Computed values

H2 adsorbed on TiN(111), with a full layer of O in the places of the next N, and H on one O in three, carrying the product of O-H* + RuCpEt(CO)2 → O-RuEt(CO)2* + CpH (supercell area of 0.93 nm²) was studied in rev-vdW-DF2//r²SCAN+rVV10 (remark: not checked against measurements; the precursor's own reaction is doubtful), where its molecular ΔE_ads (negative for binding) equals -0.11 eV.

The reaction Mo(CO)6 → Mo(CO)5* + CO on α-cristobalite SiO2(101) with 4.9 NH2 per nm² (1.63 nm² cell, gas at 10 Pa) was studied in transition-state theory on rev-vdW-DF2//r²SCAN+rVV10 (remark: this method missed its lab check on sticking probabilities; the slab has a lower form; the surface is metastable, as it has a lower form), where its Arrhenius activation energy at 250 °C, relative to the adsorbed state equals 1.07 eV, its lg(k/s⁻¹) for the reaction starting from the adsorbed state, 250 °C equals 2.4, its log10 of the reverse rate constant in s⁻¹ at 250 °C equals 6.5 and its log10 of the reaction probability per impingement at T = 250 °C equals -11.7.

The reaction N-H* + HfCl4 → N-HfCl3* + HCl at a full inhibitor layer of pinacolborane (bound by HBpin + H* → BC6H12O2* + H2; 1.7 per nm²) on amorphous Si3N4 surface with 4.3 NH2 nm⁻² and 4.3 NH nm⁻² (at a gas pressure of 10 Pa, in a 1.16 nm² simulation cell) was studied in transition-state theory on HSE06-D3(BJ)//r²SCAN+rVV10 (remark: not checked against measurements; an unconfirmed saddle; its edge-sharing tetrahedra may be unusually reactive; one patch of a glass that a learned potential made; the slab has a lower form; with estimated vibrations), where its Arrhenius activation energy at 250 °C, relative to the adsorbed state equals 1.25 eV, its lg(k/s⁻¹) for the reaction starting from the adsorbed state, 250 °C equals 1.0, its log10 of the reverse rate constant in s⁻¹ at 250 °C equals 10.1 and its log10 of the reaction probability per impingement at T = 250 °C equals -0.1.

Within transition-state theory on r²SCAN+rVV10, MoCl5 adsorbed on a full inhibitor layer of ethanol (bound by EtOH → C2H5O* + ½ H2; 5.4 per nm²) on clean Co(0001) (supercell area of 1.47 nm²) (remark: not checked against measurements; it binds more strongly between the inhibitors; the adsorbed precursor is ionized, so this holds only at about one per cell; with estimated vibrations) is found to have an activation energy for molecular desorption from the Arrhenius equation at 400 °C of 1.76 eV, a log10 of the pre-exponential factor for molecular desorption in s⁻¹ at 400 °C of 16.8, a 250 °C rate constant for desorption as the intact molecule, as log10(k/s⁻¹) of -0.1, a 400 °C rate constant for desorption as the intact molecule, as log10(k/s⁻¹) of 3.7 and a 550 °C rate constant for desorption as the intact molecule, as log10(k/s⁻¹) of 6.1.

Within optB88-vdW//r²SCAN+rVV10, the reaction C4H9O3P* + H* → C4H10 + O3P* at a full inhibitor layer of butylphosphonic acid (bound by BuPO3H2 → PC4H10O3* + H*; 2.8 per nm²) on native cobalt oxide, modelled as wurtzite CoO(0001) with 5.7 bridging OH/nm² (supercell area of 1.40 nm²) (remark: r2SCAN+rVV10 missed its lab check on layers' densities and losses; other bonds change too; this method nearly closes the oxide's gap) is found to have an energy barrier to reaction of 2.81 eV.

The reaction HfCp(NMe2)3 → C11H22HfN3* + H* (by C-H scission; HfCp(NMe2)3 = (cyclopentadienyl)tris(dimethylamido)hafnium) at a full inhibitor layer of butyltrihydroxysilane (bound by Si(nBu)(OH)3 → SiC4H11O3* + ½ H2; 5.4 per nm²), less one molecule per cell, on clean Cu(111) (at a gas pressure of 10 Pa, in a 1.48 nm² simulation cell) was studied in transition-state theory on rev-vdW-DF2//r²SCAN+rVV10 (remark: not checked against measurements; a surface atom is drawn up, over an unknown barrier; from a constrained structure, not a true saddle; the inhibitors move aside, over an unknown barrier; the reference layer relaxed to a lower form; with estimated vibrations), where its lg(k/s⁻¹) for the reaction starting from the adsorbed state, 250 °C equals -21.4.

Within transition-state theory on r²SCAN+rVV10, the reaction [C5H7O2]* + Ru(tmm)(CO)3 → [C5H7O2]Ru(tmm)(CO)2* + CO (Ru(tmm)(CO)3 = tricarbonyl(trimethylenemethane)ruthenium) at a full inhibitor layer of acetylacetone (enol) (bound by Hacac + OH* → C5H7O2* + H2O; 2.5 per nm²), less one molecule per cell, on disordered RuO2 layer on Ru(0001), with 3.8 OH per nm² (a model of ruthenium's native oxide) (at a gas pressure of 10 Pa, in a 1.57 nm² simulation cell) (remark: not checked against measurements; a structure isn't fully relaxed; an upper limit; from a constrained structure, not a true saddle; one patch of a glass that a learned potential made; the final products' energy is unknown; the true top may be higher; with estimated vibrations) is found to have a base-10 logarithm of the per-site net rate in s⁻¹ at 150 °C, assuming no competing reactions of -26.1, a base-10 logarithm of the per-site net rate in s⁻¹ at 250 °C, assuming no competing reactions of -21.4 and a base-10 logarithm of the per-site net rate in s⁻¹ at 350 °C, assuming no competing reactions of -18.1.

Within HSE06-D3(BJ)//r²SCAN+rVV10, the reaction N-H* + MoO2Cl2 → N-MoO2Cl* + HCl on aminated m-HfO2(001) (3.8 μ-NH2 and 3.8 μ-OH per nm²) (supercell area of 1.06 nm²) (remark: not checked against measurements; the slab has a lower form) is found to have a reaction energy before product desorption, relative to the separated reactants of -1.31 eV, a reaction energy between isolated reactants and isolated products of -0.72 eV and a desorption energy of the gaseous by-product of 0.60 eV.

The reaction MoF6 → MoF5* + F* at a full inhibitor layer of butanal (bound by butanal → C4H7O* + ½ H2; 5.9 per nm²) on clean Mo(110) (at a gas pressure of 10 Pa, in a 1.54 nm² simulation cell) was studied in transition-state theory on rev-vdW-DF2//r²SCAN+rVV10 (remark: not checked against measurements; each molecule is taken to wait as the bound ion; from a constrained structure, not a true saddle; the inhibitors move aside, over an unknown barrier; the top may be a constrained point on the way into the layer; with estimated vibrations), where its log10 of the reverse rate constant in s⁻¹ at 400 °C equals 5.5.

Within rev-vdW-DF2//r²SCAN+rVV10, an inhibitor layer of aniline (bound by aniline → C6H6N* + H*, opening a bond of the surface) on Si0.5Ge0.5(100):OH,H with OH on Si and H on Ge in each dimer, alternating sides along the row (supercell area of 1.22 nm²) (remark: r2SCAN+rVV10 missed its lab check on layers' densities and losses; this layer may not form) is found to have a reaction energy per added molecule from 0 to 0.8 per nm² of -0.77 eV.

Within transition-state theory on rev-vdW-DF2//r²SCAN+rVV10 (no better than guessing on published processes), the initial uptake of (1,3-cyclohexadiene)(methylcyclopentadienyl)iridium with no inhibitor on clean (0001) surface of ruthenium in comparison with amorphous SiO2 bearing 4.1 OH per square nanometer (at 10 Pa precursor) (remark: this method missed its lab check on sticking probabilities; first steps on ideal surfaces, not a film's selectivity; one patch of a glass that a learned potential made; the limits are for a further step that takes 1 s or no time; the slab has a lower form; this approach missed its lab check on selectivity; uptake on Ru(0001) may be too high) is found to have a lower limit of log10 of the uptake-rate ratio Ru(0001)/SiO2 at 150 °C of 4.9, a lower limit of log10 of the uptake-rate ratio Ru(0001)/SiO2 at 250 °C of 5.1, a lower limit of log10 of the uptake-rate ratio Ru(0001)/SiO2 at 350 °C of 5.3, an upper limit of log10 of the uptake rate on Ru(0001) over that on SiO2 at 150 °C of 7.7, an upper limit of log10 of the uptake rate on Ru(0001) over that on SiO2 at 250 °C of 9.9 and an upper limit of log10 of the uptake rate on Ru(0001) over that on SiO2 at 350 °C of 10.9.

Within transition-state theory on rev-vdW-DF2//r²SCAN+rVV10, the reaction C4H10O3P* + H2O → BuPO3H2 + OH* at a full inhibitor layer of butylphosphonic acid (bound by BuPO3H2 → PC4H10O3* + ½ H2; 5.2 per nm²) on distorted cubic TaN(100), bare (at a gas pressure of 10 Pa, in a 1.54 nm² simulation cell) (remark: r2SCAN+rVV10 missed its lab check on layers' densities and losses; a structure isn't fully relaxed; its electronic state is in doubt; other bonds change too; the ideal slab's distortion is peculiar to this cell; the reference surface relaxed to a lower form) is found to have an Arrhenius desorption energy E_des of the gaseous product, T = 250 °C of 2.26 eV and a log10 k in s⁻¹ for the product desorption step at 250 °C of 0.4.